According to DFT-r2SCAN, tetragonal ZnGa₃As₄ (I4̄2m) (remark: metallic, and in good metals electrons carry most of the heat) has a bulk over shear modulus of 2.35, a longitudinal sound speed of 4.55 km/s, a transverse sound speed of 2.37 km/s, a mean sound speed of 2.65 km/s, a Debye temperature of 279 K and a minimum lattice thermal conductivity of 0.65 W/(m K).
At the r2SCAN+rVV10 level, C8H20Cl4CuN2O4 (P21/c) shows a site moments (Cu) of 0.58 μB.
According to r2SCAN shifted to the HSE06 gap, Ca3Gd4O9 (R3) has a refractive index at long wavelengths of 1.90, an electronic permittivity of 3.59, a refractive index at 589 nm of 1.93, a birefringence at long wavelengths of 0.009, a birefringence at 589 nm of 0.009 and a Abbe number of 41.
At the r2SCAN+rVV10 level, orthorhombic In₄GeS₃ (Pmmn) shows a permittivity at 633 nm (ε1) of 6.1 and a permittivity at 633 nm (ε2) of 8.8.